First-principles data

amorphous Al2O3 with 7.2 OH per nm², reaction O-[C5H15N2Si]* + MoO2Cl2 → O-MoOCl2(O[C5H15N2Si])* at a full inhibitor layer of tris(dimethylamino)(methyl)silane (bound by SiMe(NMe2)3 + H* → SiC5H15N2* + C2H7N; 1.8 per nm²), 1.11 nm² cell | optB88-vdW//r²SCAN+rVV10 (remark: not checked against measurements; one patch of a glass that a learned potential made; other bonds change too; the slab has a lower form) | transition-state energy (relative to the separated reactants) -0.04 eV | activation barrier (from the adsorbed state) 1.25 eV | reaction energy (from the separated reactants to the adsorbed products) -0.77 eV
Si–N bond cleavage in the silicon nitride cluster model SiF₃-N(SiH₃)₂ by two HF molecules in aqueous solution, 3 further explicit waters, etchant at 1 mol/L, its parts already together, associative path | PBE0-D3(BJ)/SMD//B3LYP-D4 (remark: this method missed its lab check) | Gibbs energy of the reactant complex relative to the separated reactants (25 °C) 31.0 kJ/mol | Gibbs energy of the first transition state relative to the separated reactants (Si-F forms and 2 H transfers, 25 °C) 44.0 kJ/mol | Gibbs energy of the first intermediate relative to the separated reactants (adduct, 25 °C) 12.4 kJ/mol | Gibbs energy of the second transition state relative to the separated reactants (H transfer, 25 °C) 24.9 kJ/mol | Gibbs energy of the second intermediate relative to the separated reactants (adduct, 25 °C) 15.8 kJ/mol | Gibbs energy of the third transition state relative to the separated reactants (Si-O forms, 25 °C) 28.7 kJ/mol
low-density amorphous structure of InGaZnO₄ at 5.53 grams per cubic centimetre, Zn atom (neighbours O at 1.95 and 2.02 Å; H at 1.75 Å; nearest metal In at 2.54 Å; 1.55 Å from the defect) at an O vacancy holding one H (charge -1; as H on metal; the missing O was bonded to 2 In, 1 Ga and 1 Zn; nearest metals Zn at 1.6 Å, In at 2.0 Å, In at 2.7 Å, Ga at 3.3 Å and Zn at 3.4 Å) | DFT (r2SCAN) (remark: such values missed their lab check; a learned potential made the glass; metals trap two of the electrons, and in HSE06 such forms are almost never as stable as charge +1; includes a lasting rearrangement of the glass) | quadrupole coupling C_Q of ⁶⁷Zn 37.3 MHz | field-gradient asymmetry η 0.26
hydroxylated α-cristobalite SiO₂(101) (single silanols, 4.9 OH/nm²), Cl atom (in Cl3H3MoN2; bonded to Mo; one of 2 alike) of the adsorbed product of the step O-MoCl4* + N2H4 → O-MoCl3(NHNH2)* + HCl (earlier: MoCl5 binds at O-H and loses Cl as HCl), coverage 0.61 per nm² | r²SCAN on r²SCAN+rVV10 geometries (remark: the product may have lower forms) | Bader charge of Cl (ground state) -0.50 e | Bader charge of Cl (with the core hole, counting its charge) 0.10 e | adsorbate's gain of Bader electrons with the core hole (which overstates the charge transfer) 0.17 | range of the initial-state Cl 2p3/2 shifts over the like atoms (highest less lowest) 0.08 eV